Calculated properties

[WC] SrCu2O3 in Cmmm, (100) surface, 7.8 Å film (remark: doubtful: it includes the strain energy of another functional's geometry): specific surface energy = 1.0 J/m2
[revTPSS] w-boron nitride, neutral B vacancy (V_B), 48-atom supercell (remark: doubtful: the moment doesn't fit the electron count, so bands are partly filled on this k-mesh): M_tot per cell = 1.863 μB, largest atomic spin magnetic moment = 0.395 μB